At the DLPNO-CCSD(T)/CBS//B3LYP-D4 plus ωB97M-V/SMD solvation level, the aqueous reaction HF + Si(OH)3(OSiF(OH)2) → SiF2(OH)2 + Si(OH)4 (undissociated molecules at 1 mol/L in pure water, no explicit solvent) (remark: checked against only a few measurements; the continuum hydrates HF too weakly) shows a ΔrG(25 °C) of -26.3 kJ/mol.
According to rev-vdW-DF2//r²SCAN+rVV10, the reaction Ru(EtCp)2 → C14H17Ru* + H* (by C-H scission; Ru(EtCp)2 = bis(ethylcyclopentadienyl)ruthenium) at a full inhibitor layer of pivalic acid (bound by tBuCOOH → C5H9O2* + ½ H2; 3.8 per nm²), less one molecule per cell, on bare Ru(0001) slab (1.57 nm² supercell) (remark: not checked against measurements; a higher saddle may lie on the way; an unconfirmed saddle; the inhibitors move aside, over an unknown barrier) has a transition-state energy relative to the separated reactants of 0.56 eV, an activation barrier from the adsorbed state of 1.07 eV and a ΔETS, inhibited minus uninhibited surface, each at its best site of 2.39 eV.